compound; system; functional; remark; isotropic hyperfine parameter a(⁶⁹Ga) [MHz]; dipolar hyperfine coupling T(⁶⁹Ga) (A∥ = A_iso + 2T) [MHz]
wurtzite gallium mononitride; gallium–nitrogen divacancy, charge -1, spin 1/2, about C1 symmetry, nucleus: Ga with 4 N at 1.92 to 1.96 Å, 1.92 Å from the atom with the most spin, the lower in isotropic coupling's size of 2 such; r2SCAN on HSE06 geometries; "the isotropic part lacks core polarization; in a test radical the isotropic part was over 25% off the all-electron value"; -101; 1.06